DFT results

Q: What does DFT-r2SCAN give for WMoRu₂ (P4/mmm)?
A: The density of states within about 0.2 eV of the Fermi level is 0.988 states/eV per atom, the mean Fermi velocity is 5.367 10⁵ m/s, the shear modulus (Hill average) is 121.1 GPa, the Young's modulus (Hill average) is 321.7 GPa, the elastic constant C11 is 524.5 GPa and the elastic constant C12 is 140.9 GPa.

Task: estimate the DFT-r2SCAN result for δ-WC (+2.4% uniaxial strain along [0001]) (remark: without LO-TO splitting).
Answer: top optical phonon 596 cm-1

Task: estimate the DFT-HSE06 result for PbGeSi₄ (Imm2).
Answer: computed smallest direct gap 0.647 eV

Task: estimate the MACE-MPA-0 (machine-learned potential) result for PdAg₇ (Fm3̄m).
Answer: lowest optical phonon at the zone centre (negative if imaginary) 66.61 cm⁻¹

Q: What does DFT (LDA) give for Mg₃Cd₃Se₅Te (P3m1) (-2.4% uniaxial strain along [0001], other dimensions held)?
A: The computed smallest direct gap is 0.461 eV.

Task: estimate the GW (G₀W₀@r2SCAN) result for NaAlS2 (R-3m).
Answer: computed smallest direct gap 4.736 eV

Q: What does DFT-r2SCAN give for Sc2In2AlN5 (C2/m)?
A: The lattice constant a is 10.57 Å, the lattice constant b is 3.178 Å, the lattice constant c is 7.759 Å, the density is 6.117 g/cm³, the mean distance to the nearest neighbour is 2.179 Å and the β of the conventional cell is 119.9 °.

Task: estimate the rVV10 result for Zr₃Te₄ (R3̄m).
Answer: energy of formation -0.6 eV/atom

Task: estimate the r2SCAN-L result for La₄Se₃S (Pm3̄m).
Answer: energy of formation -2.2 eV/atom

Task: estimate the DFT-HSE06 result for LaAgPt2Tl2 (Cccm).
Answer: density of states within about 0.4 eV of the Fermi level 0.524 states/eV per atom, shear modulus (Hill average) 32.62 GPa, Young's modulus (Hill average) 88.33 GPa, Poisson's ratio (Hill average) 0.354, longitudinal speed of sound in a polycrystal 3.329 km/s and transverse speed of sound in a polycrystal 1.583 km/s

Q: What does optB88-vdW give for Hf₂RuPd (Fm3̄m)?
A: The volume is 18 Å³/atom.

Q: What does HSE06+D3(BJ) give for Ga₂Sb₂Te₅Se (Cm) (remark: without LO-TO splitting)?
A: The top optical phonon is 267 cm-1.

Q: What does DFT-r2SCAN give for SnZrCl6 (R-3) (+0.8% uniaxial strain along [0001])?
A: The energy relative to the unstrained cell is 0.126 meV/atom and the uniaxial stress, positive in tension is 0.182 GPa.

Q: What does DFT-r2SCAN give for CaYC4 (Cmmm) (+3% uniaxial strain along [001], other dimensions held)?
A: The lowest optical phonon at the zone centre (negative if imaginary) is 98.49 cm⁻¹.

Task: estimate the r2SCAN0 result for KLiCdSe₂ (I4̄m2).
Answer: computed smallest direct gap 3.286 eV

Q: What does DFT (LDA) give for Hf₂InN₂ (P2/m)?
A: The volume is 15 Å³/atom.